Simulation summary

MACE-MPA-0 (machine-learned potential) gives YScCu2O2Se2 (space group No. 99) a formation energy of -1.92 eV per atom.
DFT (r2SCAN) predicts that Sr4SeTe3 (space group Cmmm) (-2.4% uniaxial strain along [100]) has a hole mass (harmonic mean over directions) of 0.404 m_e, an energy relative to the unstrained cell of 3.558 meV/atom and a uniaxial stress, positive in tension of -1.284 GPa.
r²SCAN+rVV10 gives α-nickel molybdate ((001) plane strained biaxially by +2.4%, remaining dimensions unchanged) a computed band gap of 2.40 eV. In the lab, unstrained NiMoO4 (C2/m) shows a band gap of 2.2 eV.
MACE-MPA-0 (machine-learned potential) gives C4SO7 (space group No. 146) a volume of 12.4 Å³ per atom.
r²SCAN+SOC predicts that NbCu3Al (space group No. 63) (+1.5% strain along the [001] axis, no transverse cell relaxation) has a density of states within about 0.2 eV of the Fermi level of 0.448 states/eV per atom.
MACE-MPA-0 (machine-learned potential) predicts that Pd2PtHg2O8 (space group No. 12) (remark: without LO-TO splitting) has a highest zone-center phonon of 539 cm⁻¹.
DFT (PBEsol) gives FeIrNi6 (space group No. 123) a lowest optical phonon at the zone centre (negative if imaginary) of 127.3 cm⁻¹.
TM predicts that InAl2P3 (space group No. 12) (P = 1.5 GPa) (remark: doubtful) has an electron effective mass of 0.24 electron masses.
hybrid DFT (HSE06) predicts that Sc2GeO4 (space group No. 227) (P = 12 GPa) has a lattice constant a of 8.818 Å, a density of 4.389 g/cm³, a mean distance to the nearest neighbour of 2.094 Å, a shortest distance from Sc to its first shell of neighbours of 2.089 Å, a longest distance from Sc to its first shell of neighbours of 2.089 Å and a change in volume of -6.992 %.
DFT (r2SCAN) gives MnRh (space group Pm-3m) a formation energy of -0.44 eV per atom.
DFT (PBEsol) predicts that Sr3As2O8 (space group R-3m) has an electron effective mass of 0.40 electron masses.
DFT (r2SCAN) predicts that Ta11Cr (space group No. 65) has a density of 16.08 g/cm³, a mean distance to the nearest neighbour of 2.788 Å, a lattice constant a of 4.627 Å, a lattice constant b of 13.89 Å, a lattice constant c of 6.563 Å and a mean distance from the Ta site to its first shell of neighbours of 2.970 Å.
DFT (r2SCAN) gives Ca3Sc2O6 (space group I4/mmm) an electron effective mass of 1.50 electron masses.
DFT (r2SCAN) gives PtRu2NiGe4 (space group No. 6) a density of 10.40 g/cm³, a mean distance to the nearest neighbour of 2.443 Å, a lattice constant a of 5.633 Å, a lattice constant b of 3.257 Å, a lattice constant c of 6.496 Å and a β of the conventional cell of 90.11 °.
RS-DDH predicts that C4H3Cl2NS (space group P21/c) (at 3 GPa) has a computed smallest direct gap of 5.090 eV.
EAM (force field) predicts that TiAl8 (space group I4/mmm) has a volume of 16.8 Å³ per atom.
optB88-vdW predicts that LaTlSe2 (space group No. 166) has an elastic Debye temperature of 187.8 K.
hybrid DFT (HSE06) gives In4SiO8 (space group C2/m) (at 16 GPa) a computed smallest direct gap of 3.373 eV.
DFT (r2SCAN) gives PdNi2In (space group I-4m2) a formation energy of -0.15 eV per atom.
DFT (r2SCAN) gives CoCuAl2 (space group No. 139) (+1% [110] uniaxial strain) a volume of 12.1 Å³ per atom.
GW (G0W0 from HSE06) gives chalcopyrite-type CuPN2 (+1.6% equibiaxial strain in (100)) a computed smallest direct gap of 3.713 eV.
optB88-vdW gives ordered Ta0.5Nb0.5N (space group No. 164) a volume of 11.0 Å³ per atom.
PET-OMAD-S (machine-learned potential) predicts that Ba4SnGe3O12 (space group No. 1) (-1% equibiaxial strain in (001)) has a volume of 17.0 Å³ per atom.
DFT (PBEsol) predicts that ScHfFeGe2 (space group No. 12) has a formation energy of -0.71 eV per atom.
PET-OMAD-S (machine-learned potential) gives MgPb3Se4 (space group No. 215) a volume of 35.4 Å³ per atom.
hybrid DFT (HSE06) predicts that Hg4Mg2SeTe5 (space group No. 8) has a computed smallest direct gap of 0.733 eV.
HSE06+D3 gives N (nitrogen) (space group No. 194) (remark: doubtful: two programs disagree under rev-vdW-DF2) a volume of 21.6 Å³ per atom.
PBE0 predicts that Li2YScS4 (space group No. 10) has a computed band gap of 3.29 eV.
DFT (PBEsol) predicts that Ta6CAs5 (space group No. 38) has a formation energy of -0.01 eV per atom.
DFT (PBEsol) gives CaIn2As2 (space group No. 194) a bulk modulus of 52 GPa.
r²SCAN+rVV10 gives ZrNiAgSi2 (space group No. 119) a density of states within about 0.2 eV of the Fermi level of 0.305 states/eV per atom.
DFT (r2SCAN) gives LuNi4Ga2Al (space group No. 166) (+0.5% equibiaxial strain in (10-10)) a volume of 13.8 Å³ per atom.